initially bare MgO(100), after replacing 2.8 O per nm² by 2 Br each, reaction O(surface) + Br2(g) → 2 Br(surface) + 1/2 O2(g), in-plane supercell area: 1.41 nm2 / RPBE//r2SCAN+rVV10 (remark: not checked against measurements; a rebuilt layer, which a real surface needn't reach) / mean reaction energy (from zero up to this coverage): 0.88 eV
initially bare AlN(10-10), after adsorbing 2.2 F per nm², reaction F(g) → F(surface), 0.93 nm² cell / r2SCAN+rVV10 (remark: not checked against measurements) / mean reaction energy (from zero up to this coverage): -4.94 eV
Cl-covered InP(110) at a coverage of 16.3 Cl atoms/nm², starting from the clean surface, reaction Cl(g) → Cl(surface), in-plane supercell area: 1.47 nm2 / RPBE//r2SCAN+rVV10 (remark: r2SCAN+rVV10 missed its lab check on metals; a rebuilt layer, which a real surface needn't reach) / mean reaction energy (from zero up to this coverage): -2.43 eV
N adsorbed on clean Al(111), coverage 1.2 nm⁻², reaction 1/2 N2(g) → N(surface), in-plane supercell area: 0.83 nm2 / r2SCAN+rVV10 (remark: this method missed its lab check; a rebuilt layer, which a real surface needn't reach) / mean reaction energy (from zero up to this coverage): -1.41 eV